crystal & case & theory & remark & result \\
\hline
vacuum-separated Hf0.5Zr0.5O2 (010) slab containing 6 cation planes and constructed from the non-centrosymmetric orthorhombic structure (space group Pca2_1) & spontaneous polarization along c, Hf and Zr on alternating atomic planes, 2:1 Cl-for-O exchange, 1 O replaced per 27 Å² of each surface & r²SCAN+rVV10 & not checked against measurements; the k-mesh can miss a band edge & IP (average of both sides) 7.77 eV; electron affinity averaged over both surfaces 4.34 eV; computed band gap (counting any surface states) 3.4 eV \\
vacuum-separated ZrO2 (010) slab containing 4 cation planes and constructed from the non-centrosymmetric orthorhombic structure (space group Pca2_1) & polar axis ∥ c, uncapped, with in-plane lattice relaxation, areas quoted as cut & one-shot HSE06 on r²SCAN+rVV10 orbitals and geometries & this method missed its lab check; the k-mesh can miss a band edge & depth of the bulk valence band maximum below the average of the two surface vacuum levels 8.55 eV \\
freestanding HfO2 membrane with (110) faces and 4 cation layers, derived from the tetragonal P42/nmc polymorph & 2 oxygen per 26 Å² of each face exchanged for 2 fluorine apiece, indices for lattice parameters 3.6, 3.6 and 5.2 Å & one-shot HSE06 on r²SCAN+rVV10 orbitals and geometries & not checked against measurements; the film left that phase as it relaxed, and what it became depends on the search; the k-mesh can miss a band edge & IP (average of both sides) 8.45 eV; electron affinity averaged over both surfaces 2.45 eV; computed band gap (counting any surface states) 6.0 eV \\